First-principles data

GaInO₄Zn [P2/m], Al-on-Ga substitution adjacent to an O self-interstitial, Ga and Zn ordered in rows, charge -2, C1 symmetry, further mode above the host's phonon bands: the 4th highest of 4, largest on an O with 2 Ga and 2 Zn as neighbours by r2SCAN (remark: the structure may be metastable in r2SCAN) => harmonic frequency 728 cm-1
hydroxylated m-HfO₂(1̄11) surface (OH coverage: 2.3 nm⁻² terminal, 2.3 nm⁻² bridging), band of the O-H stretch of hydrogen-bonded OH bonded to two Hf (the higher in wavenumber of 2 such; one mode per cell) at the reacting site after the step O-H* + Si(nPr)Cl3 → O-Si(nPr)Cl2* + HCl, in-plane cell area of 1.3 nm² by r2SCAN+rVV10 (remark: such values missed their lab check in r2SCAN+rVV10; the product may have lower forms) => harmonic vibrational frequency 3402 cm-1, harmonic freq. (deuterated, H → D) 2479 cm-1
Q³ α-cristobalite SiO₂(101) surface (4.9 SiOH nm⁻²), band of the rock of CH3 bonded to N (mixed with the antisymmetric N-C stretch of CH3 bonded to N; the 2nd highest in wavenumber of 3 such; 8 modes per cell) at the reacting site after the step O-H* + Mo(NMe2)4 → O-Mo(NMe2)3* + HNMe2, in-plane cell area of 1.6 nm² by r2SCAN+rVV10 (remark: such values missed their lab check in r2SCAN+rVV10; the product may have lower forms) => intensity-weighted mean harmonic frequency 1065 cm-1, harmonic freq. (deuterated, H → D) 835 cm-1
otherwise H-passivated (110) surface of Si, gain peak (mostly the Si-H stretch of SiH2 bonded to Ge and Si) in the infrared difference spectrum (after less before, reacting groups only, field normal to the surface, 20 cm-1 line width) of the step Si2H6(g) → Si2H5* + H* (at two bonded surface atoms (bare Si and bare Ge)), in-plane cell area of 1.3 nm² by r2SCAN+rVV10 (remark: the product may have lower forms) => harmonic vibrational frequency 2158 cm-1
θ_O = 0.5 ML on Mo(110), threefold hollow sites, (2×1), band of the antisymmetric N-H stretch of NH2 bonded to Mo and N (one mode per cell) at the reacting site after the step N2H4 → NHNH2* + H* (N2H4 dissociates at a bond to H), in-plane cell area of 1.1 nm² by PBEsol (remark: such values missed their lab check in r2SCAN+rVV10; the product may have lower forms) => harmonic vibrational frequency 3355 cm-1
β-Si₃N₄(0001) surface terminated with 6.0 NH₂ and 6.0 NH per nm², band of the rock of NH2 bonded to Si (mixed with the Si-N stretch of NH2 bonded to Si; the higher in wavenumber of 2 such; 4 modes per cell) at the reacting site after the step N-MoF5* + NH3 → N-MoF4(NH2)* + HF (earlier: MoF6 binds at N-H and loses F as HF; one surface proton had also moved), in-plane cell area of 1.5 nm² by r2SCAN+rVV10 (remark: such values missed their lab check in r2SCAN+rVV10; the product may have lower forms; less sure, as it couples to atoms that were held) => intensity-weighted mean harmonic frequency 892 cm-1, harmonic freq. (deuterated, H → D) 720 cm-1